Computed values

When the first transition state in the aqueous cleavage of the Si-B bond of Si(OH)3-BH3⁻ (a cluster model of boron-doped silicon) by water (3 further explicit waters, in pure water, direct path with no adduct; at this point: 2 H transfers) is calculated with ωB97M-V/SMD//B3LYP-D4, the Si-B Wiberg bond order (bond to the leaving group) is 0.86, the intrinsic atomic orbital charge on the central Si is 1.67 e and the intrinsic atomic orbital charge on the leaving B is -0.68 e.